DFT results

Compound & Symmetry & System & Theory & Remark & Result \\
\hline
NaCu4S4 & P-3m1 & I substituting for S (next to 4 Cu), 25% I & PBEsol & - & mean dopant–neighbour distance over the 4 closest atoms 2.825 angstrom; lattice volume change on a per-atom basis 12.08 % \\
eulytine (bismuth orthosilicate) & - & Mo at the Si position, 1 in every 6 substituted & r²SCAN & - & mean dopant–neighbour distance over the 4 closest atoms 1.863 angstrom; lattice volume change on a per-atom basis 2.901 % \\
Ag3AsO4 & P-43n & Al substituting for Ag, 8.33% Al & r²SCAN & - & mean dopant–neighbour distance over the 4 closest atoms 1.766 angstrom; lattice volume change on a per-atom basis 0.531 % \\
scheelite-type barium molybdate & - & Au at the Mo position, 1 in every 4 substituted & PBEsol & - & mean dopant–neighbour distance over the 4 closest atoms 1.895 angstrom; lattice volume change on a per-atom basis -0.549 % \\
Ge7Si9 & Cm & As substituting for Si (site 9 of 9), 1 in 27 & r²SCAN & - & mean dopant–neighbour distance over the 4 closest atoms 2.470 angstrom; lattice volume change on a per-atom basis 0.173 % \\
Ga2S2Te & No. 109 & Mo at the Ga position, 1 in every 16 substituted & HSE06 & doubtful: the run may have ended in a false, metastable or unconverged electronic or spin state & mean dopant–neighbour distance over the 4 closest atoms 2.410 angstrom \\
chalcopyrite copper indium telluride & - & Rh at the In position, 1 in every 8 substituted & r²SCAN & - & mean dopant–neighbour distance over the 4 closest atoms 2.580 angstrom; lattice volume change on a per-atom basis -2.604 % \\
KHgC2N2I & Cmcm & Ba substituting for K, 1 in 6 & r²SCAN & - & mean dopant–neighbour distance over the 4 closest atoms 2.836 angstrom; lattice volume change on a per-atom basis 0.087 % \\
anti-bixbyite magnesium nitride & - & Be at the Mg position, 1 in every 24 substituted & r²SCAN & doubtful: the result may have an error that comes from the set-up or the analysis & mean dopant–neighbour distance over the 4 closest atoms 1.978 angstrom \\
orthorhombic MgSiN2 & Pna21 & Au substituting for Si, 25% Au & r²SCAN & doubtful: the cells may differ in a second way, such as a distortion that only some of them made, so their differences needn't come from the stated change & mean dopant–neighbour distance over the 4 closest atoms 2.126 angstrom \\
chalcopyrite zinc tin antimonide & - & Cr at the Sn position, 1 in every 8 substituted & r²SCAN & - & mean dopant–neighbour distance over the 4 closest atoms 2.676 angstrom; lattice volume change on a per-atom basis -1.432 % \\
Ga4Al3P7 & No. 119 & O at the P position (site 3 of 4), x_O = 7.14% & r²SCAN & doubtful: the cells may differ in a second way, such as a distortion that only some of them made, so their differences needn't come from the stated change & mean dopant–neighbour distance over the 4 closest atoms 2.208 angstrom; lattice volume change on a per-atom basis -2.450 % \\
silver tetracyanoborate & No. 215 & Au at the B position, 1 in every 4 substituted & HSE06 & - & mean dopant–neighbour distance over the 4 closest atoms 1.987 angstrom; lattice volume change on a per-atom basis -0.567 % \\
strontium molybdate & No. 15 & Au at the Mo position, 1 in every 4 substituted & HSE06 & doubtful: two programs disagree under PBEsol & mean dopant–neighbour distance over the 4 closest atoms 1.917 angstrom; lattice volume change on a per-atom basis 2.083 % \\
Ru3Sn7 & No. 229 & In at the Sn position (4-fold site), x_In = 3.57% & r²SCAN & doubtful: the k-mesh, or the interpolation on it, may be too coarse & mean dopant–neighbour distance over the 4 closest atoms 2.796 angstrom; lattice volume change on a per-atom basis 0.274 % \\
Mg4CdZn3O8 & No. 156 & Fe at the Zn position (site 2 of 3), 1 in every 12 substituted & r²SCAN & doubtful: the run may have ended in a false, metastable or unconverged electronic or spin state & mean dopant–neighbour distance over the 4 closest atoms 1.967 angstrom; lattice volume change on a per-atom basis 0.219 % \\
α-CuP2O4H4 & - & Si at the P position, x_Si = 25% & r2SCAN+D3(BJ) & - & mean dopant–neighbour distance over the 4 closest atoms 1.558 angstrom \\
In4Ga4As3Sb5 & No. 8 & Se at the Sb position (site 1 of 4), x_Se = 20% & r²SCAN & - & mean dopant–neighbour distance over the 4 closest atoms 2.687 angstrom; lattice volume change on a per-atom basis -0.532 % \\
ordered AlP0.125As0.875 & No. 146 & Si at the P position, 1 in every 4 substituted & r²SCAN & doubtful: the k-mesh, or the interpolation on it, may be too coarse & mean dopant–neighbour distance over the 4 closest atoms 2.452 angstrom \\
SrCuTeF & No. 129 & Cl at the Te position, 1 in every 8 substituted & r²SCAN & - & mean dopant–neighbour distance over the 4 closest atoms 3.129 angstrom; lattice volume change on a per-atom basis 3.620 % \\
CaPS3 & - & Ge at the P position in a sheet, 1 in every 6 substituted & HSE06 & doubtful: the cell's symmetry or starting geometry may have kept it from a lower structure & mean dopant–neighbour distance over the 4 closest atoms 2.262 angstrom \\
keatite (silica) & - & Ir at the Si position (site 1 of 2), 1 in every 12 substituted & HSE06 & - & mean dopant–neighbour distance over the 4 closest atoms 1.896 angstrom \\
MgCd2HgSe4 & No. 121 & Ga at the Hg position, 1 in every 5 substituted & r²SCAN & doubtful: the k-mesh, or the interpolation on it, may be too coarse & mean dopant–neighbour distance over the 4 closest atoms 2.525 angstrom; lattice volume change on a per-atom basis -0.334 % \\
calcium orthovanadate & No. 12 & Au at the vanadium position, 1 in every 8 substituted & HSE06 & - & mean dopant–neighbour distance over the 4 closest atoms 1.917 angstrom; lattice volume change on a per-atom basis -0.535 % \\